Computed values

## AsF3 in P63/mmc, no. 194
LDA results
directionally averaged hole effective mass (harmonic mean): 1.437 m₀

## TeSO4 in C2/c, no. 15, at 4 GPa
r2SCAN+D3(BJ) results
remark: doubtful
directionally averaged hole effective mass (harmonic mean): 3.420 m₀

## InBr in Pm-3m, no. 221
r2SCAN results
directionally averaged hole effective mass (harmonic mean): 0.270 m₀

## C8H7SbO2 in P21
r2SCAN results
remark: doubtful
directionally averaged hole effective mass (harmonic mean): 4.236 m₀

## scheelite-type YVO4, ε_[001] = -1.5%, uniaxial
PBEsol results
remark: doubtful
directionally averaged hole effective mass (harmonic mean): 2.098 m₀

## AuBiO2 in P63/mmc, no. 194
r2SCAN results
directionally averaged hole effective mass (harmonic mean): 1.424 m₀
optical transition energy (median): 5.487 eV

## Sn3As4 in P-43m, no. 215, at 2 GPa
PBEsol+D3 results
directionally averaged hole effective mass (harmonic mean): 0.311 m₀

## MgAgScSe3 in Cm, no. 8, same cell size and shape as MgAgGaSe3
rSCAN results
remark: doubtful
directionally averaged hole effective mass (harmonic mean): 1.167 m₀

## Ca2CuInO3S in P4/nmm, no. 129
r2SCAN results
directionally averaged hole effective mass (harmonic mean): 1.195 m₀
optical transition energy (median): 6.772 eV

## CsMg3CdP3 in Pmm2
LDA results
directionally averaged hole effective mass (harmonic mean): 0.821 m₀

## Sn3Br4I2 in P-3m1
r2SCAN+rVV10 results
remark: doubtful
directionally averaged hole effective mass (harmonic mean): 1.425 m₀

## InAl3BAs5 in Cm, no. 8
vdW-DF results
directionally averaged hole effective mass (harmonic mean): 0.206 m₀

## SnBi2ZrO6 in R3, no. 146
PBEsol results
directionally averaged hole effective mass (harmonic mean): 0.707 m₀

## Na2Ga2SeTe3 in Fmm2, no. 42, (010) biaxial strain, ε = -1.2%
PBEsol results
directionally averaged hole effective mass (harmonic mean): 0.461 m₀
energy difference ΔE with respect to the unstrained lattice: 1.824 meV per atom
avg. in-plane stress (+ = tension): -0.827 GPa

## TeAsI in P21/m, no. 11, (100) biaxial strain, ε = +2.4%
LDA results
directionally averaged hole effective mass (harmonic mean): 0.600 m₀

## C30H12O4 in P-1, at 2 GPa
rVV10 results
directionally averaged hole effective mass (harmonic mean): 1.399 m₀

## Mg2Pb3S3Se2 in Imm2, at 2 GPa
PBEsol results
directionally averaged hole effective mass (harmonic mean): 0.232 m₀

## Pb2NiF6 in P-3m1, no. 164, same cell size and shape as Ba2NiF6
r2SCAN results
remark: doubtful
directionally averaged hole effective mass (harmonic mean): 8.511 m₀

## HfZrSeO5 in Pm, -1.5% uniaxial strain along [010]
rev-vdW-DF2 results
remark: doubtful
directionally averaged hole effective mass (harmonic mean): 0.519 m₀

## RbAlSe2O8 in P-3m1, no. 164, at 12 GPa
TASK results
remark: doubtful
directionally averaged hole effective mass (harmonic mean): 4.143 m₀

## Hg2Zn4S3Se3 in P3m1
PBEsol+D3(BJ) results
directionally averaged hole effective mass (harmonic mean): 0.214 m₀

## C4H5BrClN3 in P-1, no. 2, (001) biaxial strain, ε = +3%
rVV10 results
remark: doubtful
directionally averaged hole effective mass (harmonic mean): 2.042 m₀

## Cd3Pb4S3Se4 in R3m, no. 160
PBEsol results
directionally averaged hole effective mass (harmonic mean): 0.423 m₀

## Rb2NaNF6 in Fm-3m, no. 225, same cell size and shape as Cs2NaNF6
PBEsol results
remark: doubtful
directionally averaged hole effective mass (harmonic mean): 7.051 m₀